DFT results

fifth transition state in the aqueous cleavage of the Si-N bond of Si(NH2)3-NH2 (a cluster model of silicon nitride) by HF with acetic acid, 3 further explicit waters, etchant at 1 mol/L, its parts already together, associative path; at this point: H transfer / B3LYP-D4/C-PCM / Si–N_LG distance (LG: leaving group): 1.966 Å / modulus of the imaginary frequency ω<sub>i</sub>: 1019 cm-1
bare Co(0001), tricarbonyl(2,3-dimethylbutadiene)ruthenium adsorbed, 0.84 nm² cell / transition-state theory on rev-vdW-DF2//r²SCAN+rVV10 (remark: this method missed its lab check on desorption) / Arrhenius activation energy for molecular desorption (250 °C): 2.53 eV / log10 of the rate constant for non-dissociative desorption in s⁻¹ at 150 °C: -10.1 / log10 of the rate constant for non-dissociative desorption in s⁻¹ at 250 °C: -4.3 / log10 of the rate constant for non-dissociative desorption in s⁻¹ at 350 °C: -0.4 / log10 of the rate constant for non-dissociative desorption in s⁻¹ at 450 °C: 2.4
amorphous In-Ga-Zn-O (In:Ga:Zn = 2:1:2), Zn atom (bonded to 4 O; 2.63 Å from the defect) at interstitial H (charge -1; as a hydroxyl; nearest metals Zn at 2.4 Å, Zn at 2.4 Å, Zn at 2.6 Å, In at 2.9 Å and In at 3.0 Å) / r²SCAN (remark: such values missed their lab check; a learned potential made the glass; it may ionize in a larger cell; metals trap two of the electrons, and in HSE06 such forms are almost never as stable as charge +1; includes a lasting rearrangement of the glass) / electric quadrupole interaction constant C_Q(⁶⁷Zn): -11.8 MHz / η (EFG): 0.85
clean W(110) surface, trichloro(cyclopentadienyl)hafnium adsorbed on a full inhibitor layer of (dimethylamino)trimethylsilane (bound by SiMe3(NMe2) → SiC5H14N* + ½ H2; 2.0 per nm²), less one molecule per cell,, lateral cell area: 1.48 nm² / transition-state theory on rev-vdW-DF2//r²SCAN+rVV10 (remark: not checked against measurements; with estimated vibrations) / Arrhenius activation energy for molecular desorption (250 °C): 2.71 eV / log10 of the rate constant for non-dissociative desorption in s⁻¹ at 150 °C: -13.6 / log10 of the rate constant for non-dissociative desorption in s⁻¹ at 250 °C: -7.4 / log10 of the rate constant for non-dissociative desorption in s⁻¹ at 350 °C: -3.2
hexagonal Ba1 Si1 Zn1 [No. 194], geometry optimized at the r²SCAN level / r²SCAN + SOC / ⟨v<sub>F</sub>⟩: 4.95 ×10⁵ m/s
monoclinic Ga<sub>2</sub>O<sub>3</sub>, interstitial Fe atom (Fe<sub>i</sub>), charge state +1, 3 unpaired electrons, free-carrier scattering neglected, directionally averaged / HSE06 (partly with r²SCAN force constants) + T-matrix and Boltzmann transport (remark: the same calculation in r2SCAN missed its lab check on dopants that give free carriers; the defect's scattering is probably a little low; leaves out scattering by the defect's spin or reorientation; rough, as an atom is too loosely held to be harmonic) / lattice heat conductivity for 1 × 10¹⁷ defects per cubic centimetre at room temperature: 16.2 W m⁻¹ K⁻¹ / phononic thermal conductivity at room temperature with 1 × 10¹⁸ defects per cubic centimeter: 16.2 W m⁻¹ K⁻¹ / 300 K lattice thermal conductivity at a defect density of 1E19 cm-3: 15.5 W m⁻¹ K⁻¹ / k<sub>ph</sub> (300 K, defect conc. 1e20 cm⁻³): 12.4 W m⁻¹ K⁻¹ / phonon thermal conductivity at room temperature and a defect density of 1 × 10²¹ cm⁻³: 6.52 W m⁻¹ K⁻¹
the gas-phase oxidative addition IrCl(CO)3 + Si2H6 → Ir(SiH3)2Cl(CO)3 / transition-state theory with Eckart tunneling on ωB97M-V//ωB97X-D3(BJ) (remark: this method missed its lab check on rates; may be far slower at low pressure) / log10(k<sub>∞</sub>/cm³ molecule⁻¹ s⁻¹) at 100 °C: -21.0 / log10(k<sub>∞</sub>/cm³ molecule⁻¹ s⁻¹) at 200 °C: -19.7 / log10(k<sub>∞</sub>/cm³ molecule⁻¹ s⁻¹) at 300 °C: -18.8 / log10(k<sub>∞</sub>/cm³ molecule⁻¹ s⁻¹) at 400 °C: -18.1
CH<sub>4</sub>(ads) on Pt(111) / optB88-vdW//rev-vdW-DF2 (remark: the same calculation in rev-vdW-DF2 missed its lab check on binding energies) / Gibbs adsorption energy within the harmonic approximation at 200 °C and 10 Pa: 0.63 eV / Gibbs adsorption energy within the harmonic approximation at 300 °C and 10 Pa: 0.78 eV / Gibbs adsorption energy within the harmonic approximation at 400 °C and 10 Pa: 0.94 eV
gas-phase dissociative attachment (e + SiF(OH)<sub>3</sub> → OH + SiF(OH)<sub>2</sub>⁻) / PBE0-D3(BJ)//ωB97X-D3(BJ) (remark: not checked against measurements) / thermodynamic energy threshold E<sub>thr</sub> at 0 K: 4.12 eV
clean Cu(111) surface, reaction [C6H6N]* + Hf(OtBu)4 → OtBu* + [C6H6N]Hf(OtBu)3 (Hf(OtBu)4 = tetrakis(tert-butoxo)hafnium) at a full inhibitor layer of aniline (bound by aniline → C6H6N* + ½ H2; 5.4 per nm²), A = 1.48 nm², P = 10 Pa / transition-state theory on rev-vdW-DF2//r²SCAN+rVV10 (remark: not checked against measurements; a surface atom is drawn up, over an unknown barrier; an inhibitor lifts off the surface, over an unknown barrier; an unconfirmed saddle; with estimated vibrations) / Arrhenius activation energy for reaction from the adsorbed state (250 °C): 1.96 eV / log k (base 10, k in s⁻¹) for the surface reaction from the adsorbed state at 250 °C: -7.3 / log k<sub>b</sub> (base 10, backward reaction, s⁻¹) at 250 °C: 7.2 / log10 of the reactive sticking coefficient at 250 °C: -23.3
one Ta atom on free-standing monolayer h-BN with a six-atom hole (one ring) whose 6 rim atoms each carry one H / r²SCAN+rVV10 (remark: not checked against measurements; leaving the opening costs more; a lower state that displaces an atom of the sheet isn't counted) / penetration barrier through the sheet from the most stable site: 0.32 eV
cubic In1 P1 [No. 216], Shockley partial of 90° character, Burgers vector 1/6⟨112⟩, line along ⟨110⟩, glide plane (111), core structure: glide set, with the single-period reconstruction, dipole array with cores 20 Å apart / dielectric-dependent r²SCAN hybrid on r²SCAN geometries (remark: the same calculation in r2SCAN missed its lab check) / E<sub>core</sub> − E<sub>core</sub>(lowest structure in r2SCAN), In/P core average: 0.030 eV/Å
antiparallel (AP) bilayer with HfS<sub>2</sub> above ZrS<sub>2</sub> in the sliding transition from initial AbC AcB to final AbC BaC stacking, site order bottom to top, uppercase = anion, coherently strained layers / rev-vdW-DF2 (remark: not checked against measurements; sensitive to the choice of valence shells) / interlayer binding energy (in AbC AcB stacking): 17.98 meV/Å² / sliding barrier (out of AbC AcB stacking): 13.00 meV per unit cell / sliding barrier per area (out of AbC AcB stacking): 1.135 meV/Å² / sliding barrier (out of AbC BaC stacking): 10.55 meV per unit cell / peak interlayer shear stress (out of AbC AcB stacking): 263 MPa
cleavage of free C<sub>2</sub>F<sub>3</sub>I⁺ into CFI and CF<sub>2</sub> with the charge remaining on CFI, parent molecule: trifluoroiodoethylene / ωB97M-V//ωB97X-D3(BJ) (remark: not checked against measurements) / dissociation energy (T = 0 K): 3.83 eV
orthorhombic Ge3 Li1 Sr2 [No. 58], crystal structure from r2SCAN, cell edges c, a, b in order of increasing length / r²SCAN + SOC + Boltzmann transport with a constant mean free path (remark: the same calculation in r2SCAN missed its lab check; so anisotropic that a polycrystal's value can lie far from the mean; numerically unsure, as it hardly conducts in one direction) / normal Hall coefficient at 295 K (low field along a, negative for n-type conduction): 2.10 ×10⁻¹⁰ m³/C / ordinary R<sub>H</sub> (B ∥ b, B → 0, 295 K): 16.3 ×10⁻¹⁰ m³/C / initial slope dρ_H/dB of the ordinary Hall resistivity at 295 K for B ∥ c (negative if electron-like): 28.6 ×10⁻¹⁰ m³/C / directional mean of the ordinary Hall coefficient for ω<sub>cτ</sub> ≪ 1 at 295 K (R<sub>H</sub> < 0 for electrons): 15.7 ×10⁻¹⁰ m³/C
α-Al<sub>2</sub>O<sub>3</sub> (surface orientation (0001), no adsorbates), ordered monolayer of the thiol C11H24S (R-SH → RS* + H*, R = undecyl, H* on a surface anion) / r²SCAN+rVV10 on rev-vdW-DF2 geometries (remark: this kind of calculation missed its lab check) / grafting density giving the lowest per-molecule energy (of 2.56, 3.41 and 5.11): 2.56 molecules/nm²